First-principles data

Q: What does DFT (r2SCAN) give for Rh5VMg4 [#123]?
A: The resistivity times mean free path along worst axis is 25.1 ×10⁻¹⁶ Ω m² and the spin polarisation of current is -10 %.

Q: What does r2SCAN+rVV10 give for Y5Ge2Sb2 [#64]?
A: The resistivity times mean free path along worst axis is 42.4 ×10⁻¹⁶ Ω m².

Task: estimate the DFT (r2SCAN) result for Cu11Ca3 [#71].
Answer: resistivity times mean free path along worst axis 18.4 ×10⁻¹⁶ Ω m²

Q: What does DFT (r2SCAN) give for Ti2Rh3Pt3 [Pmmm]?
A: The resistivity times mean free path along worst axis is 13.2 ×10⁻¹⁶ Ω m².